First-principles data

[transition-state theory on RPBE with r2SCAN+rVV10's prefactor] isolated tungsten adatom on the (100) surface of copper subjected to 3% tensile biaxial strain (remark: not checked against measurements; the adatom is metastable, as it's lower once it enters or rearranges the surface; functionals disagree on its spin; the prefactor is assumed, and may be tenfold off): rate per path of exchange with a surface atom (25 °C) = 1.2e+09 s⁻¹, rate per path of exchange with a surface atom (100 °C) = 5.3e+09 s⁻¹, rate per path of exchange with a surface atom (250 °C) = 3e+10 s⁻¹, rate per path of exchange with a surface atom (400 °C) = 7.9e+10 s⁻¹
[transition-state theory on RPBE with r2SCAN+rVV10's prefactor] single Ru adatom on the Mo(211) surface (remark: the same calculation in r2SCAN+rVV10 missed its lab check on barriers; the prefactor is assumed, and may be tenfold off): rate per path of exchange with a surface atom (25 °C) = 2.7e-10 s⁻¹, rate per path of exchange with a surface atom (100 °C) = 7.2e-06 s⁻¹, rate per path of exchange with a surface atom (250 °C) = 0.78 s⁻¹, rate per path of exchange with a surface atom (400 °C) = 490 s⁻¹